the gas-phase dissociative electron attachment e⁻ + TaCl4(OSiH3) → TaCl4 + SiH3O⁻ by r2SCAN-D4//ωB97X-D3(BJ) (remark: not checked against measurements) → thermochemical threshold energy at 0 K 1.58 eV
polar orthorhombic (Pca2_1) Hf₀.₅Zr₀.₅O₂, Al on 3.12% of cation sites, Sc on 3.12% of cation sites, compensating O vacancies on 1.56% of O sites, stress-free, one quasi-random Hf15Zr15AlScO63 cell, single domain, axis 1 the long one and 3 along the polarization as counted from fluorite by LDA (remark: not checked against measurements) → piezoelectric constant e33 -1.56 C/m², piezoelectric constant e31 -1.25 C/m², piezoelectric constant e32 -1.52 C/m², piezoelectric constant e15 -0.13 C/m², piezoelectric constant e24 0.79 C/m²